Co2Ni3Pt2 (No. 12), (100) facet, 12.0 Å slab by HSE12s (remark: doubtful: the run may have ended in a false, metastable or unconverged electronic or spin state) -> largest spin moment on one atom 2.611 μB
AuMnO3 (No. 2) by r²SCAN (remark: not the ground state) -> largest spin moment on one atom 3.387 μB
F6FeY (No. 225) by HISS -> largest spin moment on one atom 4.349 μB
MoVS2Se2 (P-6m2) by HSEsol -> largest spin moment on one atom 1.226 μB
Ca5MnSe6 (No. 12) by DFT-LDA -> largest spin moment on one atom 4.738 μB
Ti5TaCo6, (010) film, about 12 Å thick ({110} on the underlying cubic axes), with Ni for the outermost Co by GGA-PBEsol (remark: doubtful) -> largest spin moment on one atom 0.418 μB
CrIn2O8Te (No. 65), (010) facet, 3.4 Å slab by MS0 -> largest spin moment on one atom 1.967 μB
Cs2CO3 (P21/c), neutral Cs vacancy (12-fold site), 24-atom cell by GGA-PBEsol -> largest spin moment on one atom 0.077 μB
CsFeO8S2 (No. 147), neutral S vacancy, 36-atom host supercell by r²SCAN (remark: not the ground state) -> largest spin moment on one atom 4.092 μB
F8NiY2 (No. 12), (110) facet, 16.5 Å slab by DFT-LDA -> largest spin moment on one atom 1.683 μB
RbKMnF6 (F-43m), (110) surface, 5.9 Å film by GGA-PBEsol -> largest spin moment on one atom 2.475 μB
CuZrF6 (C2/m), (001) surface, 4.1 Å film by r²SCAN+D3(BJ)-ATM -> largest spin moment on one atom 0.800 μB
CeNaSe2 (No. 166) by HSE -> largest spin moment on one atom 0.988 μB
M-type lutetium tantalate, Hf on the Lu site, 1/4 substitution by HSE (remark: doubtful: differences from other cells or methods may come from unequal k-meshes, smearings or other settings) -> largest spin moment on one atom 0.421 μB
CoGeNiSi (No. 25), (110) facet, 4.4 Å slab by GGA-PBEsol (remark: doubtful: the cells may differ in a second way, such as a distortion that only some of them made, so their differences needn't come from the stated change) -> largest spin moment on one atom 0.000 μB
O6PrSbSr2 (No. 14) by GGA-PBEsol -> largest spin moment on one atom 1.795 μB